| Compound | Symmetry | System | Functional | Calculated smallest valence-to-conduction band gap at the same k-point [eV] |
|---|---|---|---|---|
| BiTeF | P3m1 | under uniaxial strain of -0.8% in the [11-20] direction | r2SCAN0 | 2.624 |
| BeMg3Te4 | I-42m | - | evGW0@r2SCAN | 3.753 |
| GaGeO3 | P-31m | lattice fixed to that of GaSiO3 | DFT-HSE06 | 5.188 |
| PdTeO3 | P21/m | - | evGW0@r2SCAN | 2.334 |
| K4Na2AsP | P-6m2 | - | r2SCAN0 | 1.720 |
| cesium tetrafluoroaluminate | P4/mmm | lattice fixed to that of RbAlF4 | DD-PBE0 | 13.04 |
| PtNi3O6 | R3 | +3% biaxial strain parallel to (0001), zero out-of-plane strain | DFT-PBEsol | 0.337 |
| Sr2Ga2Si2PN5 | P1 | lattice fixed to that of Sr2Al2Si2PN5 | DFT-HSE06 | 3.665 |